Computed values

crystal; space group; case; functional; remark; result
InGaTe2; I222; +1% biaxial strain in the (010) plane; GGA-PBE; -; "strain-induced change in total energy 0.716 meV per atom; average in-plane normal stress (+ tensile, − compressive) 0.399 GPa"
iron telluride (FeTe); Fm-3m; -; MACE-MPA-0 (machine-learned potential); "not the ground state; doubtful: it includes the strain energy of another functional's geometry"; relative energy E_rel (reference: P63/mmc structure) 273.7 meV per atom